Computed values

* wurtzite MgTe in P63mc: r²SCAN+rVV10 convex hull distance ΔE_hull 0.0 meV per atom, cohesion energy 3.19 eV per atom, crystallographic density Dx 3.77 g/cc, SOC-corrected formation energy -1.020 eV per atom; vs observed: density 3.85 g/cm³ (wurtzite), formation enthalpy -209.2 kJ/mol (wurtzite, 298 K); MgTe (phase not stated): cohesive energy 132 kcal/mol (four-coordinate structure)
* Pr2(HPO3)3·H2O in P21/c, substitutional carbon on the oxygen site, reduced coordinates (0.34, 0.12, 0.8), position 4e: r²SCAN with HSE06 band edges (remark: 4f levels left out) donor level (+1/0) above Ev 3.09 eV, donor level (+1/0) below Ec 4.34 eV, transition level (0/-2) above Ev 4.62 eV, transition level (0/-2) below Ec 2.81 eV
* Cu2CdSiTe2S2 in Fmm2, interstitial H: DFT-HSE06 transition level (+1/-1) above Ev 0.66 eV, transition level (+1/-1) below Ec 0.51 eV
* trirutile O6V2W(001) surface, VO2 termination above WO2, from the bulk band edges: r²SCAN+U E_vac − E_CBM 3.16 eV